DFT results

Q: What does PBEsol, with the gap widened to HSE06's give for rock-salt MgSe (space group Fm-3m) (carriers: holes)?
A: The electronic permittivity with the gap widened to HSE06's is 6.0 and the static permittivity with the gap widened to HSE06's is 17.7.